Within r2SCAN+rVV10, the reaction OH* + MeSO3H → O3SMe* + H2O (MeSO3H = methanesulfonic acid) on methylated a-SiO2 (SiOCH model) with 2.8 Si-CH3 and 1.4 OH per nm² (1.45 nm² periodic slab model) (remark: one patch of a glass that a learned potential made; the slab may have a lower form) is found to have a final-state (FS) bond length of the new Si–O bond of 1.66 Å.